Computed values

Sc3GaTe6 in Cmc21, Te_i, optimal growth conditions for forming the defect / r2SCAN+rVV10 with HSE06 band edges (remark: further charges may be stable) / ΔE_f(q = 0) with the Fermi energy at the VBM: 1.68 eV / ΔE_f(q = -2) with the Fermi energy at the VBM: 3.82 eV
Rb2Pd3Se4 in Fddd, Br_Se, optimal growth conditions for forming the defect / r2SCAN+rVV10 with HSE06 band edges (remark: further charges may be stable) / ΔE_f(q = +1) with the Fermi energy at the VBM: 0.82 eV / ΔE_f(q = -1) with the Fermi energy at the VBM: 3.65 eV